Calculated properties

Q: What does r2SCAN+rVV10 shifted to the HSE06 gap give for C18H20N8O2Pt in P-1?
A: The refractive index at 589 nm for light polarized at 26° to a is 1.64, the index of refraction at 4° to the b-axis for a wavelength of 589 nm is 1.84 and the refractive index (589 nm, 29° from c) is 1.93.